Calculated properties

an extra In atom in amorphous SiOCN with 11% H (mean over cells' lowest sites) was studied in DD-PBE0 on r²SCAN geometries (remark: not checked against measurements; the glass is a bond-switching model; charge or spin leaves the guest in some cells), where its transition level above valence band (+3/+2) equals 0.78 eV and its transition level above valence band (+2/+1) equals 1.00 eV.
Within HSE, the molybdenum interstitial in orthorhombic tantalum(V) nitride (remark: a lower state may be missing; less sure for a partly filled d or f shell; a charge may not be stable; this method missed its lab check) is found to have a transition level above valence band (+5/+4) of 0.74 eV, a transition level below conduction band (+5/+4) of 1.53 eV, a transition level above valence band (+2/+1) of 1.84 eV, a transition level below conduction band (+2/+1) of 0.43 eV, a transition level above valence band (+1/0) of 1.99 eV and a transition level below conduction band (+1/0) of 0.28 eV.
Within dielectric-dependent range-separated hybrid r²SCAN, substitutional Re on the W site in freestanding 2H-WSe$_{2}$ monolayer (remark: such values missed their lab check) is found to have a transition level above valence band (+1/0) of 1.46 eV, a transition level below conduction band (+1/0) of 1.11 eV, a transition level relative to the vacuum level (+1/0) of -4.30 eV, a transition level above valence band (0/-1) of 2.24 eV, a transition level below conduction band (0/-1) of 0.34 eV and a transition level relative to the vacuum level (0/-1) of -3.53 eV.
Within DD-r²SCAN, the ruthenium interstitial in corundum (alumina) (μ$_{tot}$(q = 0) = 2 μB, μ$_{tot}$(q = -1) = 1 μB) (remark: the spin is unsure; one charge is never the lowest (negative U)) is found to have a transition level above valence band (0/-1) of 8.04 eV and a transition level below conduction band (0/-1) of 2.10 eV.
Within HSE, substitutional cadmium on the silicon site in low quartz (silica) (most stable configuration of each charge state) (remark: a doubtful state; not checked against measurements) is found to have a transition level above valence band (0/-1) of 2.60 eV.
Substitutional silicon on the oxygen site in triclinic ordered Hf$_{0.5}$Zr$_{0.5}$O$_{2}$ (P$\bar{1}$) (ordered alloy, 2i site coordinated by 1 Hf, 2 Zr and 1 O, mean distance 2.20 Å) was studied in G0W0 from r²SCAN + r²SCAN relaxation energies (remark: the host's gap may be too narrow; not converged with the cell's size; not checked against measurements), where its transition level above valence band (+2/0) equals 4.36 eV and its transition level above valence band (0/-2) equals 4.77 eV.
Within dielectric-dependent range-separated hybrid r²SCAN, a vacancy on the Ge site of free-standing puckered single-layer GeSe (remark: an unsure charge correction; such values missed their lab check) is found to have a transition level above valence band (0/-2) of 1.46 eV, a transition level below conduction band (0/-2) of 1.19 eV and a transition level relative to the vacuum level (0/-2) of -4.05 eV.
Substitutional antimony on the gallium site in hexagonal gallium nitride (μ$_{tot}$(q = +2) = 0 μB, μ$_{tot}$(q = +1) = 1 μB) was studied in HISS (remark: this method missed its lab check), where its transition level above valence band (+2/+1) equals 3.18 eV and its transition level below conduction band (+2/+1) equals 0.88 eV.
Within r²SCAN with HSE06 band edges, Zn on B's site in cubic BAs (F-43m) (remark: this method missed its lab check) is found to have a transition level above valence band (0/-1) of 0.26 eV and a transition level below conduction band (0/-1) of 1.57 eV.
Substitutional silver on the aluminum site in CuAu-ordered Ga$_{0.5}$Al$_{0.5}$As (ordered alloy) was studied in HSE (remark: less sure for a partly filled d or f shell), where its transition level above valence band (0/-1) equals 0.49 eV, its transition level below conduction band (0/-1) equals 1.36 eV, its transition level above valence band (-1/-2) equals 0.84 eV and its transition level below conduction band (-1/-2) equals 1.01 eV.
N on O's site in amorphous In-Zn oxide (In:Zn = 1:3) (at an O site originally bonded to Zn at 1.97 Å, Zn at 1.99 Å, Zn at 2.06 Å, In at 2.22 Å) was studied in r²SCAN (remark: a learned potential made the glass; not checked against measurements, and a related check on crystals missed; one site in one model), where its transition level above valence band (+1/-1) equals 0.46 eV.
Within HSE, a nitrogen-on-aluminum antisite defect in wurtzite aluminum nitride (P6$_{3}$mc) (μ$_{tot}$(q = -1) = 1 μB, μ$_{tot}$(q = -2) = 2 μB) is found to have a transition level above valence band (-1/-2) of 3.40 eV and a transition level below conduction band (-1/-2) of 2.20 eV.
The fluorine interstitial neighboring substitutional nitrogen on the oxygen site in monoclinic IGZO (P2/m) (ordered cation sublattice, most stable configuration taken separately for each charge state) was studied in r²SCAN (remark: the pair may not be bound; its two charges lie on unlike sites or axes; not checked against measurements), where its transition level above valence band (-1/-2) equals 1.67 eV, its pressure coefficient of the transition level's height above the valence band (-1/-2) equals -2 meV/GPa and its pressure coefficient of the transition level's depth below the conduction band (-1/-2) equals 22 meV/GPa.
Within DD-r²SCAN, a nitrogen interstitial in β-silicon nitride (total spin moment of 0 μB in the -1 charge state and 1 μB in the -2 charge state, with a metastable structure in the -1 charge state) (remark: one charge is never the lowest (negative U)) is found to have a transition level above valence band (-1/-2) of 4.73 eV and a transition level below conduction band (-1/-2) of 2.22 eV.
Interstitial P in Si2ON2 (Cmc21) was studied in HSE (remark: a lower state may be missing; the host's gap may be too narrow; this method missed its lab check), where its transition level above valence band (0/-1) equals 3.37 eV, its transition level below conduction band (0/-1) equals 3.22 eV, its transition level above valence band (-1/-3) equals 5.51 eV and its transition level below conduction band (-1/-3) equals 1.08 eV.
B on Hf's site in monoclinic HfO2 (P21/c) (net spin 1 μB at charge 0 and 0 μB at charge -1) was studied in HSE (remark: it has rearranged away from the named sites), where its transition level above valence band (0/-1) equals 0.87 eV and its transition level below conduction band (0/-1) equals 4.85 eV.
Within HSE, Y on B's site in h-BN (P63/mmc) (remark: the host's gap may be too narrow) is found to have a transition level above valence band (+1/0) of 0.64 eV, a transition level below conduction band (+1/0) of 4.87 eV, a transition level above valence band (0/-1) of 5.06 eV and a transition level below conduction band (0/-1) of 0.46 eV.
Substitutional chromium on the gallium site in zinc-blende gallium arsenide (F$\bar{4}$3m) (μ$_{tot}$(q = 0) = 3 μB, μ$_{tot}$(q = -1) = 4 μB) was studied in HSE, where its transition level above valence band (0/-1) equals 0.62 eV and its transition level below conduction band (0/-1) equals 0.73 eV. Experimentally, GaAs (F-43m) has a defect level below the conduction band of 0.56 eV (for Cr, deep acceptor, photothermoelectric). Experimentally, GaAs (zincblende, F-43m) has a defect level above the valence band of 0.81 eV (for Cr, acceptor).
Within DD-r²SCAN, substitutional carbon on the oxygen site neighboring substitutional carbon on the oxygen site in m-zirconia (most stable configuration of each charge state) (remark: not checked against measurements) is found to have a transition level above valence band (+2/+1) of 3.90 eV, a pressure coefficient of the transition level's height above the valence band (+2/+1) of -2 meV/GPa and a pressure coefficient of the transition level's depth below the conduction band (+2/+1) of 4 meV/GPa.
Within r²SCAN+rVV10, Sb adatom on free-standing monolayer GaS (remark: such values missed their lab check) is found to have a transition level above valence band (0/-1) of 2.82 eV, a transition level below conduction band (0/-1) of -0.01 eV and a transition level relative to the vacuum level (0/-1) of -3.68 eV.
Within DD-RSH-CAM + a hydrogenic model with r²SCAN's band mass, the zinc interstitial in cubic indium oxide (remark: a lower state may be missing; the host's gap may be too wide; this method missed its lab check) is found to have a transition level above valence band (+2/+1) of 3.58 eV, a transition level below conduction band (+2/+1) of 0.10 eV, a transition level above valence band (+1/0) of 3.65 eV and a transition level below conduction band (+1/0) of 0.03 eV.
The ruthenium interstitial in cubic calcium fluoride (Fm$\bar{3}$m) was studied in HSE (remark: a lower state may be missing; less sure for a partly filled d or f shell; the host's gap may be too narrow; this method missed its lab check), where its transition level above valence band (+3/+2) equals 3.18 eV, its transition level below conduction band (+3/+2) equals 6.26 eV, its transition level above valence band (+2/+1) equals 4.19 eV, its transition level below conduction band (+2/+1) equals 5.25 eV, its transition level above valence band (+1/0) equals 7.45 eV and its transition level below conduction band (+1/0) equals 2.00 eV.
Se on S's site in free-standing monolayer 1T-SnS2 was studied in rev-vdW-DF2 (remark: such values missed their lab check), where its transition level above valence band (+2/0) equals -0.33 eV, its transition level below conduction band (+2/0) equals 1.81 eV and its transition level relative to the vacuum level (+2/0) equals -7.27 eV.
Within G0W0 from r²SCAN + r²SCAN relaxation energies, the nitrogen interstitial in zinc-blende boron phosphide (remark: a lower state may be missing; not converged with the cell's size; not checked against measurements) is found to have a transition level above valence band (+1/-1) of 1.30 eV.